Computed values

B8 baria | r²SCAN+rVV10 | density: 6.30 g/cm³ | energy above competing phases: 9 meV/atom | cohesive energy: 5.36 eV/atom [measured: BaO (Fm-3m): density = 5.992 g/cm³, cohesive energy = 5.0837 eV per atom (0 K)]
ordered Mg<sub>0.5</sub>Zn<sub>0.5</sub>SiO<sub>3</sub> (#15) | r2SCAN | density: 3.93 g/cm³ | cohesive energy: 5.70 eV/atom
TiTaOs2 (Fm-3m) | PBE | density: 16.29 g/cm³ | energy above competing phases: 2 meV/atom | cohesive energy: 8.04 eV/atom | states at Fermi level: 0.81 per eV per atom
monoclinic copper difluoride (#14) | r2SCAN | density: 4.90 g/cm³ | energy above competing phases: -197 meV/atom | cohesive energy: 3.72 eV/atom [measured: density = 4.85 g/cm³, cohesive energy = 3.55 eV per atom (heats of formation)]
CuHf (#129) | PBEsol | density: 12.31 g/cm³ | states at Fermi level: 0.55 per eV per atom
Na2Li7As3 (I4/mmm) | PBEsol | density: 2.85 g/cm³
Na<sub>2</sub>RbPO<sub>4</sub> (#121) | r²SCAN+rVV10 | density: 3.29 g/cm³ | energy above competing phases: 3 meV/atom | cohesive energy: 4.66 eV/atom
GaZnNi<sub>3</sub>Si (#187) | r2SCAN | density: 7.04 g/cm³ | energy above competing phases: 98 meV/atom | cohesive energy: 4.16 eV/atom | states at Fermi level: 0.39 per eV per atom
NaI (sodium iodide) (#194) | r²SCAN+rVV10 | density: 3.80 g/cm³ | energy above competing phases: 13 meV/atom | cohesive energy: 2.75 eV/atom [measured: NaI (cubic, Fm-3m): density = 3.667 g/cm³ (298 K); NaI (phase not stated): cohesive energy = 507 kJ/mol (sum over several changes of state)]
Tl4CaF6 (R-3) | r2SCAN | density: 6.75 g/cm³ | energy above competing phases: 46 meV/atom | cohesive energy: 3.91 eV/atom
HgI<sub>4</sub> (#21) | r²SCAN+rVV10 | density: 5.35 g/cm³ | energy above competing phases: 85 meV/atom | cohesive energy: 1.43 eV/atom | states at Fermi level: 0.17 per eV per atom
LaNaSe<sub>2</sub> (#166) | r2SCAN | density: 4.64 g/cm³ | energy above competing phases: -61 meV/atom | cohesive energy: 4.54 eV/atom
Mg2Pt2Sn (P-3m1) | r2SCAN | density: 9.68 g/cm³ | energy above competing phases: 99 meV/atom | cohesive energy: 4.31 eV/atom | states at Fermi level: 0.37 per eV per atom
Na<sub>2</sub>SnO<sub>2</sub> (sodium stannite) (#14) | r²SCAN+rVV10 | density: 4.08 g/cm³ | energy above competing phases: 26 meV/atom | cohesive energy: 3.90 eV/atom
La10Dy2Al3Sn (Pm) | r2SCAN | density: 6.51 g/cm³ | energy above competing phases: 23 meV/atom | states at Fermi level: 1.01 per eV per atom
Al<sub>2</sub>GaV (#129) | r2SCAN | density: 5.06 g/cm³ | cohesive energy: 3.96 eV/atom | states at Fermi level: 0.19 per eV per atom
Ho<sub>2</sub>SbTe (#187) | r²SCAN+rVV10 | density: 8.18 g/cm³ | energy above competing phases: 37 meV/atom | states at Fermi level: 0.35 per eV per atom
pyrite-type platinum diphosphide | r2SCAN | density: 9.10 g/cm³ | energy above competing phases: -352 meV/atom | cohesive energy: 4.94 eV/atom [measured: density = 9.01 g/cm³]
Na<sub>3</sub>NbO<sub>4</sub> (trisodium niobate) (#1) | r2SCAN | density: 3.49 g/cm³ | cohesive energy: 4.98 eV/atom [measured: Na3NbO4 (form A, monoclinic, C2/m): density = 3.84 g/cm³ (X-ray density, Z = 8, X-ray powder diffraction)]
AgSiBTe<sub>4</sub> (#82) | r²SCAN+rVV10 | density: 5.75 g/cm³ | cohesive energy: 3.44 eV/atom
CuCs<sub>2</sub>PSe<sub>4</sub> (#5) | r²SCAN+rVV10 | density: 4.46 g/cm³ | energy above competing phases: 38 meV/atom | cohesive energy: 3.28 eV/atom
Cu<sub>3</sub>Si<sub>5</sub>P<sub>8</sub> (#81) | r2SCAN | density: 3.38 g/cm³ | energy above competing phases: 38 meV/atom | cohesive energy: 4.12 eV/atom | states at Fermi level: 0.40 per eV per atom
HfAgTlTe<sub>3</sub> (#12), treated as non-magnetic | r2SCAN | density: 7.94 g/cm³ | cohesive energy: 3.56 eV/atom | states at Fermi level: 0.041 per eV per atom
PdY<sub>5</sub>Te<sub>4</sub> (#166) | r2SCAN | density: 6.16 g/cm³ | energy above competing phases: 39 meV/atom | cohesive energy: 4.77 eV/atom | states at Fermi level: 0.56 per eV per atom